Calculated properties

* In-Ga-Zn oxide (amorphous, 2:1:1 metal atomic ratio), O atom (bonded to 1 In, 1 Ga and 2 Zn; 3.08 Å from the defect) at interstitial H (charge -1; as H on metal; nearest metals Zn at 1.6 Å, Zn at 1.7 Å, In at 2.6 Å, Ga at 2.9 Å and Zn at 3.2 Å): r²SCAN (remark: not checked against measurements; a learned potential made the glass; usually not the lowest form at this charge; includes a lasting rearrangement of the glass; without the cell's charged background, about 0.2 eV higher per unit of positive charge; with the core hole its sign may differ) initial-state O 1s binding-energy shift (relative to its element's mean in the defect-free film) 0.19 eV, initial-state O 1s binding-energy shift (relative to the same atom without the defect) 0.28 eV